At the r²SCAN+rVV10 level, orthorhombic In4S3Te3 [Immm, #71] (pressure: 2 GPa) shows a calculated band gap of 0.0 eV.

According to GW (G0W0@PBE), PbFCl-type calcium hydride bromide (-1% (001) biaxial strain) has a calculated band gap of 6.3 eV.